| compound | symmetry | case | theory | remark | result |
|---|---|---|---|---|---|
| trigonal In₂Al₄P₃As₃ | P3m1, no. 156 | (0001) biaxial strain, ε = +2% | HSE06 | - | calculated minimum vertical band gap 1.682 eV; strain energy per atom 9.237 meV per atom; avg. in-plane stress (+ = tension) 3.073 GPa |
| tetragonal CuIn₂SbSe₂ | I4̄m2, no. 119 | in the CuIn₂AsSe₂ lattice | PBEsol | - | calculated band gap 0.00 eV |
| monoclinic SrGeV₂O₈ | C2/m, no. 12 | - | mBEEF | - | cell volume per atom 14.1 Å3/atom |
| Mo4Sn3PbO16 | R3 | - | PBEsol | - | directionally averaged hole effective mass (harmonic mean) 2.668 m₀; Voigt–Reuss–Hill shear modulus 14.79 GPa; Young's modulus E in the Hill approximation 35.81 GPa; highest Γ-point phonon frequency of the simulation cell 917.9 cm^-1; excess enthalpy over a mechanical mixture of P213 MoSnO₄ and P213 MoPbO₄ -0.465 meV per atom; ν_H 0.210 |
| rhombohedral KPt₂Se₃ | R3̄m, no. 166 | - | HSE06 | - | cell volume per atom 26.2 Å3/atom |
| KInSe2 | I-4m2 | - | PET-OMat-S+D3(BJ) (machine-learned potential) | without LO-TO splitting | ω_max(Γ) 225 cm^-1 |
| monoclinic In₆BiSb₂Te₂Se | C2/m, no. 12 | - | PET-MAD-S 1.6 (machine-learned potential) | doubtful: the cell and its end members may not have kept one structure | excess enthalpy over a mechanical mixture of C2/m In₆Sb₃Te₂Se and C2/m In₆Bi₃Te₂Se -0.414 meV per atom |
| Li2RaPbSe4 | I-42m | - | r2SCAN+SOC | doubtful | directionally averaged hole effective mass (harmonic mean) 0.847 m₀ |
| tetragonal MgAg₂SiS₄ | P4̄2m, no. 111 | - | r²SCAN | without LO-TO splitting | ω_max(Γ) 498 cm^-1 |
| trigonal GeAs₄STe₆ | P3̄m1, no. 164 | - | r2SCAN+rVV10 | - | ρ 6.058 g cm⁻³; mean nearest-neighbor separation 2.823 Å; unit-cell edge length a 4.010 Å; c lattice constant 23.03 Å; mean bond length between the As site and its 6 nearest neighbours 2.842 Å |
| monoclinic MgSe₂ | C2/m, no. 12 | - | MS0 | - | cell volume per atom 24.8 Å3/atom |
| tetragonal CoNi₂Ga₃ | P4/mmm, no. 123 | - | PBEsol | - | B_0 184 GPa |